DFT results

Antimony substituting for tellurium (SbTe) in rock-salt lead telluride in Fm-3m, cubic (1 in 16) was studied in SevenNet-l3i5 (machine-learned potential), where its substitution energy equals 0.92 eV.
Within PBEsol, cadmium substituting for mercury (CdHg) in Ti3Hg in Pm-3m, cubic (1 in 8) (remark: doubtful: it includes the strain energy of another functional's geometry) is found to have a substitution energy of 0.81 eV.
Cd substituting for Sb (site 1 of 2) in Ge3Sb2Se6 in Cm (1 in 6) was studied in r2SCAN+rVV10, where its substitution energy equals -1.41 eV.
Within PBEsol, carbon substituting for nitrogen (CN) (site 3 of 3) in ZrHf4N5 in C2/m, monoclinic (1 in 15) is found to have a substitution energy of 1.46 eV.
Bismuth substituting for silicon (BiSi) (site 1 of 2) in GeSi5N8 in I-4, tetragonal (1 in 10) was studied in PBEsol (remark: doubtful), where its substitution energy equals 6.10 eV.
Within PBE+D3(BJ), cadmium substituting for antimony (CdSb) in antimony tribromide in R-3, rhombohedral (1 in 8) is found to have a substitution energy of 0.19 eV.
Within LDA, Ge substituting for C (site 1 of 2) in graphite (C) in P63/mmc (1 in 36) (remark: doubtful: it includes the strain energy of another functional's geometry) is found to have a substitution energy of 5.28 eV.
Within SCAN, lead substituting for copper (PbCu) in CuCaP in P63/mmc, hexagonal (1 in 8) (remark: doubtful: it includes the strain energy of another functional's geometry) is found to have a substitution energy of 2.73 eV.
Niobium substituting for molybdenum (NbMo) in MoW2Si6 in C222, orthorhombic (1 in 4) was studied in revTPSS (remark: doubtful: it includes the strain energy of another functional's geometry), where its substitution energy equals -0.24 eV.
Antimony substituting for arsenic (SbAs) in Al3P2As in P3m1, trigonal (1 in 4) was studied in PBE, where its substitution energy equals 1.10 eV.
Within PBE, zinc substituting for aluminum (ZnAl) (next to 6 Al, 2 Ni and 3 Pt) in Al3NiPt in Cm, monoclinic (under -0.5% of biaxial strain in the (11-20) plane, 1 in 18) (remark: doubtful: it includes the strain energy of another functional's geometry) is found to have a substitution energy of 0.91 eV.
Within PBE, palladium substituting for nickel (PdNi) in nickel disilicide in Fm-3m, cubic (1 in 8) is found to have a substitution energy of 0.72 eV.
Bismuth substituting for germanium (BiGe) in Ca3GeO in Imma, orthorhombic (1 in 6) was studied in PBEsol, where its substitution energy equals -0.14 eV.
Si substituting for C in TaWC in P3m1 (1 in 9) was studied in SCAN (remark: doubtful: it includes the strain energy of another functional's geometry), where its substitution energy equals 3.46 eV.
Within r2SCAN+rVV10, indium substituting for tin (InSn) in tin disulfide in I41/amd, tetragonal (1 in 8) (remark: doubtful: it includes the strain energy of another functional's geometry) is found to have a substitution energy of 0.72 eV.
Ge substituting for P in SbPO4 in P21/m (1 in 4) was studied in PBE+D3(BJ) (remark: doubtful), where its substitution energy equals 4.06 eV.